Calculated properties

1. LaMnSbO6 [P312, #149], +1% equibiaxial strain in (0001): HSE06 net magnetic moment 0.3 μB/atom
2. KNp2Te6 [Immm, #71]: r²SCAN net magnetic moment 0.8 μB/atom
3. MnCoSb3 [Cmmm, #65]: optPBE-vdW net magnetic moment 0.6 μB/atom
4. LaMnGe [Pmmn, #59], parallel spin alignment: HSE06 net magnetic moment 1.3 μB/atom
5. VIrSe4 [C2/m, #12]: N12 net magnetic moment 0.1 μB/atom
6. Li3VSe4 [Imm2]: PBEsol net magnetic moment 0.1 μB/atom
7. HfFeMg4 [F-43m]: HSE06 (remark: not the ground state) net magnetic moment 0.1 μB/atom
8. Ag2NiPbO4 [P2/m]: LDA (remark: not the ground state) net magnetic moment 0.2 μB/atom
9. CaRhCoP2 [I-4m2, #119], at p = 4 GPa: PBEsol net magnetic moment 0.1 μB/atom
10. C8H12Cl4N4O2V2 [P-1, #2], at p = 0.5 GPa: r2SCAN+rVV10 net magnetic moment 0.1 μB/atom
11. RuCuF6 [P-31c, #163], cell parameters taken from RuAgF6: BEEF-vdW net magnetic moment 0.4 μB/atom
12. Li14MnCuO9 [P3, #143]: r²SCAN (remark: doubtful: the run may have ended in a false, metastable or unconverged electronic or spin state) net magnetic moment 0.2 μB/atom
13. PtFe2Ni5 [Cmmm, #65]: r²SCAN net magnetic moment 1.3 μB/atom
14. Zn2V3MnO8 [R-3m, #166], (0001)-plane biaxial strain: +1.5%, cell clamped out of plane: BEEF-vdW net magnetic moment 0.7 μB/atom
15. K2VI5Br [I4mm, #107]: HSE06 net magnetic moment 0.1 μB/atom
16. Sr2ZrIrO6 [C2/m, #12]: AM05 net magnetic moment 0.1 μB/atom